Computed values

PBE gives Sb2Ga3AlP6 in P1 a ρ of 4.142 g/cm³, a mean nearest-neighbour (NN) spacing of 2.429 Å, a lattice parameter along the a axis of 3.943 Å, a unit-cell parameter b of 6.756 Å, a length of lattice vector c of 10.27 Å and an average distance from the Sb site to its 4 nearest neighbors of 2.711 Å.
WC gives orthorhombic Hf₂KLaO₆ in Amm2 an effective mass of electrons of 0.57 mₑ.
PBEsol gives hexagonal VN (vanadium nitride) in P6₃mc (remark: doubtful) a mean density of states in a window of roughly ±0.2 eV centred on EF of 0.472 states/eV per atom and a ⟨vF⟩ of 2.294 10⁵ m/s.
LDA gives CuPt-ordered AsIn₂P (remark: doubtful) a Hill shear modulus of 29.56 GPa, a polycrystalline Young's modulus (Hill) of 76.85 GPa, an elastic constant C11 of 109.3 GPa, an elastic constant C12 of 46.53 GPa, an elastic constant C13 of 36.64 GPa and an elastic constant C33 of 118.5 GPa.